Calculated properties

We ran r2SCAN+rVV10 on the reaction O-Ta(NMe2)4* + H2O → O-Ta(NMe2)3(OH)* + HNMe2 (co-reactant's ligand exchange; following O-H* + Ta(NMe2)5 → O-Ta(NMe2)4* + HNMe2; the grafted Ta is bonded to two O of the surface) on hydroxylated m-ZrO2(001) with 7.5 bridging OH per nm² (1.07 nm² supercell) and found that its highest occupied level of the slab relative to the vacuum level before the reaction is -4.69 eV and its slab LUMO energy relative to vacuum before the reaction step is -2.04 eV.
We ran HSE06//r2SCAN+rVV10 on monolayer MoS2 with 8.6 Cl per nm² adsorbed (1.40 nm² surface cell) (remark: a rebuilt layer, which a real surface needn't reach; its electronic state is in doubt) and found that its slab VBM vs. vacuum is -6.51 eV and its LUMO energy of the slab with respect to the vacuum level is -6.06 eV.
When the reaction N-H* + AlMe3 → N-AlMe2* + CH4 (first ligand exchange) on aminated monoclinic HfO2(001), with 3.8 bridging NH2 and 3.8 bridging OH per nm² (1.06 nm² cell) is calculated with r2SCAN+rVV10, the highest occupied level of the slab relative to the vacuum level before the reaction is -6.02 eV, the slab LUMO energy relative to vacuum before the reaction step is -1.79 eV and the change in the slab's outward dipole per supercell on going from the initial surface to the saddle point is -0.06 e Å.
We ran r2SCAN+rVV10 on the reaction Ta-O-H* + AlMe3 → Ta-O-AlMe2* + CH4 (next cycle's ligand exchange; following O-H* + TaCl5 → O-TaCl4* + HCl and then O-TaCl4* + H2O → O-TaCl3(OH)* + HCl and then O-TaCl3(OH)* + H2O → O-TaCl2(OH)2* + HCl and then O-TaCl2(OH)2* + H2O → O-TaCl(OH)3* + HCl and then O-TaCl(OH)3* + H2O → O-Ta(OH)4* + HCl; the grafted Ta is bonded to one O and one OH of the surface) on α-cristobalite SiO2(101) with 4.9 single silanols per nm² (1.63 nm² cell) and found that its highest occupied level of the slab relative to the vacuum level before the reaction is -7.53 eV, its slab LUMO energy relative to vacuum before the reaction step is -1.79 eV and its change in the slab's outward dipole per supercell on going from the initial surface to the saddle point is 0.18 e Å.
We ran r2SCAN+rVV10 on the etch step *Ta + *OH + HF(g) → *Ta-F + H2O(g) (HF turning OH into H2O) on amorphous Ta2O5 with a surface OH concentration of 4.7 × 10¹⁴ cm⁻² (initial Ta coordination: O at 1.90, O at 1.90, O at 1.90, O at 2.04, O at 2.09, O at 2.10 Å, lateral cell area 1.27 nm²) (remark: one patch of a glass that a learned potential made; the surface is metastable, as it has a lower form) and found that its highest occupied level of the slab relative to the vacuum level before reaction is -6.64 eV, its lowest unoccupied level of the slab relative to the vacuum level before reaction is -2.91 eV, its vacuum-aligned highest occupied level of the product slab, free of gaseous products is -6.95 eV and its slab LUMO energy vs. vacuum after reaction, with any gas-phase product removed is -3.27 eV.
When the reaction O-H* + SiH2Cl2 → O-SiH2Cl* + HCl (first ligand exchange) on chlorinated α-Al2O3 (0001) surface with 5.1 terminal Cl and 5.1 bridging OH per nm² (1.37 nm² supercell) is calculated with r2SCAN+rVV10, the highest occupied level of the slab relative to the vacuum level before the reaction is -8.76 eV, the slab LUMO energy relative to vacuum before the reaction step is -2.81 eV, the vacuum-aligned highest occupied eigenvalue of the slab in the final state without any gas-phase product is -8.22 eV and the energy of the slab's lowest unoccupied state relative to the vacuum level after reaction and removal of any gas-phase product is -2.84 eV.
We ran r2SCAN+rVV10 on the reaction N-H* + AlHMe2 → N-AlMe2* + H2 (first ligand exchange) on β-Si3N4(0001) with 6.0 NH2 and 6.0 NH per nm² (1.50 nm² cell) and found that its vacuum-aligned highest occupied eigenvalue of the slab in the final state without any gas-phase product is -4.44 eV, its energy of the slab's lowest unoccupied state relative to the vacuum level after reaction and removal of any gas-phase product is -0.80 eV and its change in slab dipole per cell along the outward normal from before to after the step, once any volatile product has left is -0.16 e Å.
When the etch step *PH2 + *PH → *P + PH3(g) (PH3 forming from PH2 and a neighbouring PH; once the site has reacted with 3 HCl) on bare (110) surface of GaP (1.25 nm² surface cell) is calculated with r2SCAN+rVV10 (remark: its k-points omit Γ, so the gap may be too wide; the initial surface may have a lower form), the highest occupied level of the slab relative to the vacuum level before reaction is -6.33 eV and the lowest unoccupied level of the slab relative to the vacuum level before reaction is -4.52 eV.
We ran r2SCAN+rVV10 on the etch step (*Si)SiH3 → *SiH + SiH2(g) (SiH2 leaving; once the site has reacted with 2 H2) on H-covered Si0.5Ge0.5(100) surface (2×1, 1 H on each dimer atom) (at the Si coordinated before reaction to three H (1.48, 1.49, 1.49 Å) and one Si (2.35 Å), the 1.48 Å and 2.35 Å bonds breaking, 1.22 nm² cell) (remark: its k-points omit Γ, so the gap may be too wide; may include the relief of strain in an etched pit; one random arrangement of the alloy) and found that its vacuum-aligned highest occupied level of the product slab, free of gaseous products is -5.07 eV and its slab LUMO energy vs. vacuum after reaction, with any gas-phase product removed is -3.25 eV.
When the reaction AsH2C(CH3)3(g) → AsHC(CH3)3* + H* (dissociative adsorption; AsHC(CH3)3 goes to the In atom and H to the P atom) at two top atoms that face each other across a trough (bare In and bare P) on InP(110) (clean surface) (1.47 nm² supercell) is calculated with r2SCAN+rVV10 (remark: its k-points omit Γ, so the gap may be too wide), the highest occupied level of the slab relative to the vacuum level before the reaction is -5.61 eV and the slab LUMO energy relative to vacuum before the reaction step is -3.66 eV.
We ran r2SCAN+rVV10 on the etch step (*Si)3CH + F2(g) → (*Si)2CHF + *SiF (F2 breaking the C-Si back bond) on 4H-SiC(000-1) surface with each topmost C atom terminated by one H atom (0.98 nm² surface cell) (remark: on the hexagonally stacked one of this polytype's two terraces) and found that its highest occupied level of the slab relative to the vacuum level before reaction is -4.08 eV, its lowest unoccupied level of the slab relative to the vacuum level before reaction is -1.15 eV, its vacuum-aligned highest occupied level of the product slab, free of gaseous products is -4.83 eV and its slab LUMO energy vs. vacuum after reaction, with any gas-phase product removed is -1.96 eV.
We ran r2SCAN+rVV10 on the etch step *TiF2 + HCl(g) → *TiF2-Cl + H (on 1 O) (HCl splitting its H-Cl bond) on anatase TiO2(101) fluorinated to 5.2 terminal plus 5.2 bridging F per nm² (1.16 nm² surface cell) and found that its highest occupied level of the slab relative to the vacuum level before reaction is -9.69 eV, its lowest unoccupied level of the slab relative to the vacuum level before reaction is -6.76 eV and its μ⊥(TS) − μ⊥(initial surface) per cell, positive toward the vacuum is -0.03 e Å.